Calculated properties

MoMn2Co3B3 in Pmma, (311) surface
functional: r2SCAN
E_vac − EF: 4.75 eV

Cd3P2 in #148
functional: HSE06 with spin-orbit coupling
computed energy band gap: 0.38 eV
experiment: Cd3P2 (P42/nmc): band gap = 0.5 eV (bulk)

Sr2NiGa5Si in #40
functional: r2SCAN
net spin moment: 0.00 μB/atom

BaIn (010) in #63
functional: PBEsol
E_vac − EF: 2.14 eV